Calculated properties

| formula | space group | system | functional | remark | result |
|---|---|---|---|---|---|
| Lu/Nb co-substituted Pca2₁ Hf0.5Zr0.5O2 (Lu on 12.5% of cation sites, Nb on 12.5% of cation sites) | - | 0 GPa, one Hf12Zr12Lu4Nb4O64 quasirandom supercell, lowest of the unconstrained ferroelectric switching paths found, 32 formula units | DFT-PBEsol | not checked against measurements | switching barrier 33.6 meV per formula unit |
| cubic GaAs (gallium(III) arsenide) | F-43m | (111) coherent twin boundary, twinned by rotation, polarity preserved | HSE06 on r²SCAN geometries | - | step in an electron's potential energy across the fault (going towards the cation face) 0.001 eV |